First-principles data

When B_{C} (site 2 of 6) in C6Si5Sn [P3m1, #156] (1 in 24) is calculated with PBEsol (remark: doubtful), the net μ_spin per cell is 0.247 μB and the maximum local spin moment is 0.033 μB.